Simulation summary

Within PBEsol, an Er-on-Ga substitution ($\mathrm{Er_{Ga}}$) in zinc-blende GaSb (neutral, Er relaxed off the site, like an interstitial beside a vacancy) (remark: from a small supercell, whose images affect the defect strongly) is found to have an erbium–gallium separation (3 closest Ga atoms neighbouring Er or its initial position) of 2.93 angstrom, an erbium–antimony separation (3 closest Sb atoms neighbouring Er or its initial position) of 2.94 angstrom, a distance r(Er–Sb) to the 4th–6th closest Sb (counting the neighbours of Er and those of its starting position) of 3.18 angstrom and a distance r(Er–Sb) to the 7th nearest Sb (counting atoms neighbouring Er or its site before relaxation) of 4.63 angstrom.